Calculated properties

When Zn2SnSiAs4 [I-4] is calculated with r²SCAN, the ΔH_f is -0.26 eV atom⁻¹.

We ran Boltzmann equation in r2SCAN on RuBO₃ [R-3c] (temperature: 300) and found that its mean phonon Γ/ω at room temperature (r2SCAN BTE) is 0.55 % and its wave-like tunneling fraction of the lattice thermal conductivity at room temperature from the Boltzmann transport equation with r2SCAN is 0.59 %.

When MgMn3N [Pm-3m] is calculated with r²SCAN (remark: the magnetic order is undecided), the largest site-resolved magnetic moment is 3.13 μ_B, the magnetization is 0.00 T, the abs((N_↑ − N_↓)/(N_↑ + N_↓)) at E_F is 0.00 % and the magnetic energy difference ΔE = E_other − E_FM (lowest-energy other order) is -2 meV per magnetic atom.

When RaBeSiS4 [I222] is calculated with r²SCAN, the calculated band gap is 3.73 eV.

When the (11-20) surface plane of AlRe₃O₁₂ [R3] is calculated with r²SCAN, the γ_surf is 0.29 J/m².

We ran HSE06 on defect chalcopyrite ZnAl₂Te₄ and found that its calculated band gap is 2.53 eV.

We ran r2SCAN's bands fitted to HSE06's (with spin-orbit coupling) on CuZnAuSiTe4 [I-4] (temperature: 300, bands: hse06, carriers: electrons, doping: 19) and found that its HSE06+SOC band gap of the bands used is 0.83 eV.

We ran r²SCAN on BaInO [Pmma] and found that its bulk modulus is 55 GPa.

When GaAlF₆ [R-3] (temperature: 300, mass of: Ga, mass: 27.0) is calculated with Boltzmann equation in r2SCAN, with Ga's mass set to 27, the relative coherence contribution to the lattice thermal conductivity at room temperature (BTE, r2SCAN, one element's mass changed) is 2.95 %, the r2SCAN BTE 4ph share of heat-carrying phonon scattering at room temperature with mass substitution on one element is 7.5 %, the mean free path above which phonons carry half of the heat at room temperature (Boltzmann transport equation, r²SCAN, altered mass for one element) is 16.0 nm, the a-axis lattice thermal conductivity κ_lat at room temperature with mass substitution on one element (r2SCAN, phonon BTE) is 12.76 W m⁻¹ K⁻¹, the κ_l,b (300 K, BTE, r2SCAN, mass substitution on one element) is 12.76 W m⁻¹ K⁻¹ and the c-axis lattice thermal conductivity at room temperature from the Boltzmann transport equation in r2SCAN with the atomic mass of one element altered is 18.75 W m⁻¹ K⁻¹.

When Ge₅P₆ [C2/m] (temperature: 300) is calculated with r²SCAN, the largest eigenvalue of κ_lat (r2SCAN, phonon BTE, T = 300 K) is 46.52 W m⁻¹ K⁻¹, the average lattice thermal conductivity κ_L at room temperature without isotope scattering (Boltzmann transport equation, r2SCAN) is 22.82 W m⁻¹ K⁻¹, the τ_4ph⁻¹/τ_tot⁻¹ for heat-carrying modes (r2SCAN-BTE, T = 300 K) is 8.2 %, the MFP below which phonons contribute 50% of κ_lat at room temperature (r²SCAN, BTE) is 112.8 nm, the a-axis lattice thermal conductivity at room temperature (r2SCAN, phonon BTE) is 7.04 W m⁻¹ K⁻¹ and the b-axis lattice thermal conductivity at room temperature from the Boltzmann transport equation with r2SCAN is 46.52 W m⁻¹ K⁻¹.

As measured, LiNbO3 (R3c) has a thermal conductivity of 4.18 W/(m K). We ran Boltzmann equation in the hybrid HSE06 on ferroelectric LiNbO₃ [R3c] (temperature: 300) and found that its HSE06-BTE ⟨κ_l⟩ at room temperature is 4.03 W m⁻¹ K⁻¹, its lattice thermal conductivity along the least conductive direction at room temperature (BTE, HSE06) is 3.57 W m⁻¹ K⁻¹, its highest-to-lowest directional ratio of lattice thermal conductivity κ_l at room temperature obtained by solving the BTE with HSE06 is 1.39, its mode-averaged relative phonon linewidth ⟨Γ/ω⟩ (HSE06 + BTE, 300 K) is 3.50 % and its κ_C/(κ_P + κ_C) at room temperature (phonon BTE, HSE06) is 12.00 %.

We ran r²SCAN on PaMnGe [C2/m] and found that its shear modulus is 70 GPa and its elastic modulus is 177 GPa.

When LuHfN2 [I41/amd] is calculated with PBEsol, the ΔH_f is -1.94 eV atom⁻¹.

When CoV₂Se₄ [C2/m] is calculated with r²SCAN, the bulk modulus is 71 GPa.

We ran r²SCAN on SmNiBC [P4/nmm] (remark: 4f moments left out) and found that its magnetization M is 0.00 μ_B/atom.

We ran r²SCAN on KBaTiNbO₆ [Pm] and found that its static ε_r is 45.3.